DFT results

1. Hg (#166), (10$\bar{1}$4) slab: r²SCAN surface energy per unit area 0.32 J/m2